First-principles data

| Compound | Theory | Remark | Thermochemical threshold at 0 K [eV] |
|---|---|---|---|
| gas-phase negative ion formation via e⁻ + WF5(SH) → WF4(SH)⁻ + F | PBE0-D3(BJ)//ωB97X-D3(BJ) | not checked against measurements; a ground state's spin is unsure | 2.21 |
| gas-phase ion-pair formation e⁻ + HfCp(NH2) → HfCp⁺ + NH2⁻ + e⁻ | ωB97M-V//ωB97X-D3(BJ) | not checked against measurements; spin-contaminated; a ground state's spin is unsure | 9.82 |
| gas-phase dissociative electron attachment e⁻ + SiMe(NCO) → SiMe + NCO⁻ | r2SCAN-D4//ωB97X-D3(BJ) | not checked against measurements | 1.34 |
| Ag⁺ + O + 2e⁻ channel of gas-phase AgO electron ionization | CCSD(T)//ωB97X-D3(BJ) | not checked against measurements | 9.48 |
| gas-phase electron-impact dissociative ionization e + GaH(NH3) → GaH⁺ + NH3 + 2e | B2GP-PLYP-D3(BJ)//ωB97X-D3(BJ) | not checked against measurements | 8.75 |
| gas-phase ion-pair formation e⁻ + InH2Ph → InHPh⁺ + H⁻ + e⁻ | CCSD(T)//ωB97X-D3(BJ) | not checked against measurements | 8.49 |
| the gas-phase ion-pair formation e⁻ + NiCpF → NiF⁻ + Cp⁺ + e⁻ | B2GP-PLYP-D3(BJ)//ωB97X-D3(BJ) | not checked against measurements; a ground state's spin is unsure | 10.42 |
| dissociative electron attachment to gas-phase TaF2(OH) yielding F⁻ and TaF(OH) | ωB97M-V//ωB97X-D3(BJ) | not checked against measurements; a ground state's spin is unsure | 3.44 |
| the gas-phase dissociative electron attachment e⁻ + MgCl(NHMe) → Mg(NHMe)⁻ + Cl | CCSD(T)//ωB97X-D3(BJ) | not checked against measurements | 3.73 |
| gas-phase dissociative electron attachment e⁻ + SnH2Ph → SnH2 + Ph⁻ | PBE0-D3(BJ)//ωB97X-D3(BJ) | not checked against measurements | 1.25 |
| gas-phase dissociative electron attachment e⁻ + InH2(NHtBu) → InH(NHtBu)⁻ + H | CCSD(T)//ωB97X-D3(BJ) | not checked against measurements | 1.40 |
| gas-phase NH3⁺ formation via e⁻ + TaCl5(NH3) → TaCl5 + NH3⁺ + 2e⁻ | B2GP-PLYP-D3(BJ)//ωB97X-D3(BJ) | not checked against measurements | 11.28 |